First-principles data

When MnAu6Ag2 in C2/m (+2.4% biaxial strain in the (100) plane, other dimensions held) is calculated with HSE, the calculated band gap is 0.00 eV.
We ran GW (G0W0@r2SCAN) on BeCdGeO₄ in #82 and found that its calculated band gap is 4.78 eV.
We ran mBEEF on RbKH₂S₂O₆ in #1 (+3% strain along [001], no Poisson relaxation) and found that its calculated band gap is 5.54 eV.
We ran r²SCAN on RuPd₅ in #12 (uniaxial [100] strain of -1.6%) and found that its calculated band gap is 0.00 eV.